DFT results

Compound, Symmetry, Method, Electronic density of states near the Fermi level (within about 0.2 eV) [states/eV per atom], Fermi velocity averaged over the Fermi surface [10⁵ m/s]
HgRuPBi, R3m, DFT-LDA, 0.610, 4.754